- YCr3Fe4O12 (space group C2/m): PBE+U maximum site-projected spin moment 4.260 μB
- ReMo2NbS8 (space group P-6m2, no. 187), -0.8% equibiaxial strain in (0001): PBE+D3(BJ) (remark: doubtful) maximum site-projected spin moment 0.336 μB